Calculated properties

r²SCAN predicts that an O atom (bonded to 1 In, 1 Ga and 1 Zn; 3.20 Å from the defect) at interstitial H (charge -1; as a hydroxyl; nearest metals Zn at 2.4 Å, In at 2.6 Å, In at 3.0 Å, Ga at 3.2 Å and Ga at 3.2 Å) in amorphous InGaZnO4 with a low mass density of 5.24 g cm⁻³ (remark: such values missed their lab check; a learned potential made the glass; metals trap two of the electrons, and in HSE06 such forms are almost never as stable as charge +1; includes a lasting rearrangement of the glass) has an electric quadrupole coupling constant C_Q of the O-17 nucleus of 5.06 MHz and an electric-field-gradient (EFG) asymmetry η of 0.22.